[r2SCAN+rVV10] orthorhombic Cr2ThO6 [Fddd]: density ρ = 6.69 g/cm^3, decomposition energy (negative if stable) = 108 meV per atom, cohesive energy = 6.25 eV per atom
[DFT-r2SCAN] orthorhombic PdHfS2 [Pnma]: net magnetic moment μ = 0.00 μB/atom
[DFT-HSE06] La2Cr2O3Se2 [I4/mmm]: calculated minimum direct band gap = 1.61 eV
[DFT-PBE] L21 ScPd2Ga: formation enthalpy = -0.86 eV per atom
[r2SCAN+U] monoclinic Cr2VO6 [P21]: density ρ = 4.77 g/cm^3, decomposition energy (negative if stable) = 29 meV per atom, electronic density of states at the Fermi level N(E_F) = 0.06 per eV per atom
[DFT-PBE] cubic CeCoAs [F-43m]: calculated minimum direct band gap = 0.43 eV
[r2SCAN with spin-orbit coupling] monoclinic Hg2TeI2 [Cc]: r²SCAN single-axis weight of the spin polarisation at the bottom of the conduction band = 82 %, r2SCAN VBM valley splitting = 0.000 meV
[r2SCAN fit to orders] Mn2O(CN2) [C2], transition: Néel: Weiss temperature θ from a fit to spin-configuration energies = -871 K, width of the magnon spectrum from mapping the energies of magnetic orders onto a spin model = 68 meV, spin-wave speed c from a spin model fitted to the energies of magnetic orderings = 38.5 km s⁻¹
[DD-r2SCANH with spin-orbit coupling] orthorhombic caesium dihydrogen phosphate [Fdd2]: difference between the lowest direct and fundamental band gaps (E_dir − E_g) in DD-r2SCANH = 0.00 eV
[r2SCANh] RbTaO3 [Pm-3m]: calculated minimum direct band gap = 3.78 eV, calculated E_g (with SOC) = 3.17 eV, density ρ = 8.02 g/cm^3, decomposition energy (negative if stable) = 28 meV per atom
[r2SCAN+U] orthorhombic FeGaO2(OH)2 [Fdd2]: largest altermagnetic splitting between spin-up and spin-down bands = 0.30 eV, average altermagnetic spin splitting = 0.077 eV, energy of the lowest non-altermagnetic order relative to the lowest altermagnetic order = 49.3 meV per magnetic atom
[DD-r2SCANH with spin-orbit coupling] orthorhombic CZSiS: calculated electronic band gap = 2.90 eV; vs lab value: band gap = 3.25 eV (orthorhombic, wurtzite-derived)